First-principles data

Within r2SCAN, Sr2Ga2Bi (Cmmm) (on the lattice of Sr2Sn2Bi) is found to have a mean nearest-neighbour distance of 3.123 Å and an average distance from the Ga site to its 9 nearest neighbors of 3.314 Å.
CdI2-type VTe$_{2}$ ((0001) biaxial strain, ε$_{∥}$ = +3%, ε$_{⊥}$ = 0) was studied in rev-vdW-DF2, where its mean nearest-neighbour distance equals 2.720 Å, its shortest Te–X distance (X in the first shell) equals 2.720 Å and its maximum first-shell bond length around tellurium equals 2.720 Å.
Cu$_{3}$Ag$_{3}$In$_{2}$ (R$\bar{3}$m) ((10$\bar{1}$0) biaxial strain, ε$_{∥}$ = +3%, ε$_{⊥}$ = 0) was studied in r2SCAN, where its mean nearest-neighbour distance equals 2.878 Å, its shortest Cu–X distance (X in the first shell) equals 2.878 Å and its maximum first-shell bond length around copper equals 2.950 Å.
Cr$_{2}$GeN (P6$_{3}$/mmc) (lattice parameters set to Ti$_{2}$GeN values) was studied in r2SCAN, where its mean nearest-neighbour distance equals 2.245 Å and its average distance from the Cr site to its 3 nearest neighbors equals 2.090 Å.
Within HSE06, Pb4SnSe2Te3 (Imm2) (+4.5% biaxial strain in the (010) plane, other dimensions held) is found to have a mean nearest-neighbour distance of 3.066 Å, a shortest Sn–X distance (X in the first shell) of 3.083 Å and a maximum first-shell bond length around tin of 3.388 Å.
Al$_{4}$Zr$_{2}$C$_{5}$ (R$\bar{3}$m) ((10$\bar{1}$0) biaxial strain, ε$_{∥}$ = +1.5%, ε$_{⊥}$ = 0) was studied in r2SCAN, where its mean nearest-neighbour distance equals 2.106 Å, its shortest Zr–X distance (X in the first shell) equals 2.370 Å and its maximum first-shell bond length around zirconium equals 2.411 Å.
Within r2SCAN, Ti$_{4}$C$_{3}$Sn (R$\bar{3}$m) (lattice parameters set to Ti$_{4}$C$_{3}$Bi values) is found to have a mean nearest-neighbour distance of 2.248 Å and an average distance from the Sn site to its 12 nearest neighbors of 3.110 Å.
Within PBEsol, Zn$_{6}$N (P$\bar{3}$1m) (lattice parameters set to Cr$_{6}$N values) is found to have a mean nearest-neighbour distance of 1.946 Å and an average distance from the Zn site to the atoms in its nearest-neighbour shell of 1.946 Å.
Within r2SCAN, PtCoGeSi (Pm) (lattice parameters set to PtPdGeSi values) is found to have a mean nearest-neighbour distance of 2.389 Å and an average distance from the Co site to its 10 nearest neighbors of 2.661 Å.
TaTiSi$_{3}$C$_{5}$ (Cm) (+2% [001] uniaxial strain, lateral dimensions fixed) was studied in r2SCAN, where its mean nearest-neighbour distance equals 1.931 Å, its shortest Ta–X distance (X in the first shell) equals 2.071 Å and its maximum first-shell bond length around tantalum equals 2.094 Å.
Within r2SCAN, SrBa3Au4 (P3m1) (on the lattice of SrCa3Au4) is found to have a mean nearest-neighbour distance of 2.995 Å and an average distance from the Ba site to the atoms in its nearest-neighbour shell of 3.511 Å.
Within r2SCAN, Sc$_{4}$S$_{3}$ (Cmmm) (under +3.38% shear between [010] and [100]) is found to have a mean nearest-neighbour distance of 2.552 Å, a shortest Sc–X distance (X in the first shell) of 2.551 Å and a maximum first-shell bond length around scandium of 2.575 Å.
CuVO$_{3}$ (Im$\bar{3}$) ((001) biaxial strain, ε$_{∥}$ = -3%, ε$_{⊥}$ = 0) was studied in r2SCAN, where its mean nearest-neighbour distance equals 1.899 Å, its shortest V–X distance (X in the first shell) equals 1.852 Å and its maximum first-shell bond length around vanadium equals 1.892 Å.
4Hc-TaSe$_{2}$ (P6$_{3}$mc) (under +4.5% shear between [11$\bar{2}$0] and [0001]) was studied in r²SCAN+D3(BJ), where its mean nearest-neighbour distance equals 2.589 Å, its shortest Se–X distance (X in the first shell) equals 2.587 Å and its maximum first-shell bond length around selenium equals 2.599 Å.
Cs$_{2}$AgSbF$_{6}$ (Fm$\bar{3}$m) (lattice parameters set to Cs$_{2}$KSbF$_{6}$ values) was studied in HSE06, where its mean nearest-neighbour distance equals 2.480 Å and its average distance from the Ag site to its 6 nearest neighbors equals 2.575 Å.
Within r2SCAN, A15 V$_{3}$Al (remark: doubtful: the cell's symmetry or starting geometry may have kept it from a lower structure) is found to have a mean nearest-neighbour distance of 2.464 Å, a shortest V–X distance (X in the first shell) of 2.393 Å and a maximum first-shell bond length around vanadium of 2.931 Å.
Mn$_{2}$Ga$_{5}$ (P4/mbm) ((001) biaxial strain, ε$_{∥}$ = -4.5%, ε$_{⊥}$ = 0) was studied in r2SCAN, where its mean nearest-neighbour distance equals 2.529 Å, its shortest Mn–X distance (X in the first shell) equals 2.526 Å and its maximum first-shell bond length around manganese equals 2.693 Å.
antiperovskite Ba3SnO (Pm-3m) (+3% uniaxial strain along [001], other dimensions held) was studied in r2SCAN, where its mean nearest-neighbour distance equals 2.975 Å, its shortest Ba–X distance (X in the first shell) equals 2.732 Å and its maximum first-shell bond length around barium equals 2.814 Å.
ScInTeS$_{5}$ (P1) (lattice parameters set to InGaTeS$_{5}$ values) was studied in PBEsol, where its mean nearest-neighbour distance equals 2.400 Å and its average distance from the Sc site to its 4 nearest neighbors equals 2.443 Å.
rhombohedral graphite (C) (R-3m) (+1% uniaxial strain along [11-20], other dimensions held) was studied in r²SCAN+rVV10, where its mean nearest-neighbour distance equals 1.421 Å, its shortest C–X distance (X in the first shell) equals 1.421 Å and its maximum first-shell bond length around carbon equals 1.428 Å.
Within r2SCAN, gaspéite (NiCO$_{3}$) (+2% [1$\bar{1}$00] uniaxial strain, lateral dimensions fixed) (remark: not the ground state) is found to have a mean nearest-neighbour distance of 1.447 Å, a shortest Ni–X distance (X in the first shell) of 2.069 Å and a maximum first-shell bond length around nickel of 2.101 Å.
Mg2AlSbN4 (Pmn21) (+1.5% uniaxial strain along [001], other dimensions held) was studied in HSE06, where its mean nearest-neighbour distance equals 1.955 Å, its shortest Mg–X distance (X in the first shell) equals 2.068 Å and its maximum first-shell bond length around magnesium equals 2.129 Å.
Cu$_{2}$ZnPbTe$_{4}$ (Aem2) (lattice parameters set to Cu$_{2}$ZnGeTe$_{4}$ values) was studied in r2SCAN, where its mean nearest-neighbour distance equals 2.557 Å and its average distance from the Pb site to its 4 nearest neighbors equals 2.915 Å.
BaVO$_{2}$H (P4/mmm) (lattice parameters set to SrVO$_{2}$H values) was studied in HSE06, where its mean nearest-neighbour distance equals 2.058 Å and its average distance from the Ba site to its 12 nearest neighbors equals 2.720 Å.
AlLaO3 (R-3c) (in the LaCrO3 lattice) was studied in r2SCAN, where its mean nearest-neighbour distance equals 2.072 Å and its average distance from the Al site to its 6 nearest neighbors equals 1.958 Å.
Within r2SCAN, CoGeO3 (Cmcm) (on the lattice of MnGeO3) is found to have a mean nearest-neighbour distance of 1.933 Å and an average distance from the Co site to its 8 nearest neighbors of 2.308 Å.
Zn$_{2}$SnGeN$_{4}$ (Pmn2$_{1}$) ((010) biaxial strain, ε$_{∥}$ = +2.25%, ε$_{⊥}$ = 0) was studied in HSE06, where its mean nearest-neighbour distance equals 1.953 Å, its shortest Zn–X distance (X in the first shell) equals 2.063 Å and its maximum first-shell bond length around zinc equals 2.112 Å.
Within r²SCAN+D3(BJ), HfS2 (P63/mmc) (on the lattice of TiS2) is found to have a mean nearest-neighbour distance of 2.495 Å and an average distance from the Hf site to its 6 nearest neighbors of 2.495 Å.
Within r2SCAN, Hf$_{6}$PdSn (P3) (lattice parameters set to Ti$_{6}$PdSn values) is found to have a mean nearest-neighbour distance of 2.627 Å and an average distance from the Hf site to the atoms in its nearest-neighbour shell of 2.952 Å.
rutile MgF$_{2}$ (P4$_{2}$/mnm) ((001) biaxial strain, ε$_{∥}$ = -3%, ε$_{⊥}$ = 0) was studied in r2SCAN, where its mean nearest-neighbour distance equals 1.914 Å, its shortest Mg–X distance (X in the first shell) equals 1.914 Å and its maximum first-shell bond length around magnesium equals 1.963 Å.
Ag$_{3}$CuY$_{4}$Te$_{8}$ (P$\bar{4}$) (lattice parameters set to Ag$_{3}$CuIn$_{4}$Te$_{8}$ values) was studied in r2SCAN, where its mean nearest-neighbour distance equals 2.711 Å and its average distance from the Y site to its 4 nearest neighbors equals 2.892 Å.
Within PBEsol, CaCo$_{5}$ (P6/mmm) (under +3.6% shear between [11$\bar{2}$0] and [1$\bar{1}$00]) is found to have a mean nearest-neighbour distance of 2.454 Å, a shortest Ca–X distance (X in the first shell) of 2.789 Å and a maximum first-shell bond length around calcium of 3.142 Å.